DFT results

r2SCAN+rVV10 predicts that monoclinic Rb2(OH)2·H2O (Cm, No. 8) has a formation energy of -1.36 eV/atom.

r2SCAN+rVV10 predicts that orthorhombic KTiNbO5 (Pnma, No. 62) has a formation energy of -3.02 eV/atom.

r2SCAN+U gives cubic Cs2Ge2O5 (I213, No. 199) a formation energy of -1.90 eV/atom.

hybrid DFT (HSE06) predicts that orthorhombic CaLu2S4 (Pnma, No. 62) has a formation energy of -2.21 eV/atom.

r2SCAN+rVV10 gives cubic ZrNiBeZn (F-43m, No. 216) a formation energy of -0.29 eV/atom.

DFT-PBE gives tetragonal EuIr2Si2 (I4/mmm, No. 139) a formation energy of -0.98 eV/atom.

DFT (r2SCAN) predicts that hexagonal In2Bi (P63/mmc, No. 194) has a formation energy of 0.03 eV/atom.

DFT (r2SCAN) predicts that monoclinic Ba2Mn2SnAs4 (Pm, No. 6) has a formation energy of -0.74 eV/atom.